hexagonal Ru (space group P63/mmc, hexagonal), under (10-10)[0001] shear, all other stress components relaxed / DFT (r2SCAN) / d_min(Ru–Ru) at peak stress (neighbor pairs of the unstrained lattice): 2.52 Å / length of the longest original Ru–Ru bond at the stress maximum: 2.93 Å